DFT results

Ag2Sc2Sr2Te3Se3 (space group Amm2); r2SCAN meta-GGA; formation energy -1.43 eV per atom
CsNa2TaS4 (space group I-42m); HSE06 hybrid DFT (remark: doubtful); hole mass (harmonic mean over directions) 2.117 m_e